Mg6LaIn2 (P4/mmm), neutral In vacancy, 36-atom cell, μ_i = μ_i(pure element)
functional: r²SCAN
ΔE_f: 1.3 eV

Sc6InGa5 (Immm), neutral Sc vacancy (next to 6 Ga, 2 In and 6 Sc), 24-atom cell, μ_i = μ_i(pure element)
functional: GGA-PBEsol
ΔE_f: 1.1 eV

Ta6Mo5Co (Immm), neutral Mo vacancy (site 3 of 3), 24-atom cell, μ_i = μ_i(pure element)
functional: LDA
remark: doubtful: it includes the strain energy of another functional's geometry
ΔE_f: 3.4 eV

Co5Cu3 (Fmm2), neutral antisite Co on the Cu sublattice (site 2 of 2), Co-rich case, periodic cell with 32 atoms
functional: GGA-PBEsol
ΔE_f: 0.1 eV